Calculated properties

[r2SCAN meta-GGA] CoCuAl2 [P4/mmm], +1.5% uniaxial strain along [100]: net moment = 0.2 μB/atom
[HSE06 hybrid DFT] AlTiO₃ [P3m1], P = 4.5 GPa: net moment = 0.2 μB/atom